{"compound": "magnesia (MgO)", "space_group": "Fm-3m", "system": "Br on the O site, net charge +1 e", "method": "DFT-PBEsol", "onsite force constant Φii of the bromine atom along any direction [eV/Å²]": 17.1}
{"compound": "diamond-cubic germanium", "space_group": "Fd-3m", "system": "substitutional Br, net charge +1 e", "method": "DFT-HSE06", "remark": "rough, as its electronic state depends on the k-points; rough, as an atom is too loosely held to be harmonic", "on-site IFC of Br (softest axis) [eV/Å²]": 1.2, "Br self-force constant in the principal direction of intermediate stiffness [eV/Å²]": 1.2, "on-site IFC of Br (stiffest axis) [eV/Å²]": 1.9}